formula	symmetry	method	result
monoclinic NaCu(SO4)F	C2/c	r²SCAN+U+rVV10	site magnetic moment (max.) 0.77 Bohr magnetons; magnetization 0.00 T; ferromagnetic stabilization energy relative to the lowest competing magnetic order -16 meV per magnetic atom
monoclinic Ac5Ir2O12	C2/m	r2SCAN	site magnetic moment (max.) 0.60 Bohr magnetons; magnetization 0.00 T; ferromagnetic stabilization energy relative to the lowest competing magnetic order -28 meV per magnetic atom
cubic ZrFeSb	F-43m	r2SCAN	site magnetic moment (max.) 1.67 Bohr magnetons; magnetization 0.20 T; modulus of the electron spin polarization P(EF) 99 %; ferromagnetic stabilization energy relative to the lowest competing magnetic order 13 meV per magnetic atom
orthorhombic CrB	-	r2SCAN	site magnetic moment (max.) 0.59 Bohr magnetons; magnetization 0.00 T; modulus of the electron spin polarization P(EF) 0.00 %; ferromagnetic stabilization energy relative to the lowest competing magnetic order -8 meV per magnetic atom
cubic ScCo3C	Pm-3m	r2SCAN	site magnetic moment (max.) 1.25 Bohr magnetons; magnetization 0.67 T; modulus of the electron spin polarization P(EF) 28 %; ferromagnetic stabilization energy relative to the lowest competing magnetic order 23 meV per magnetic atom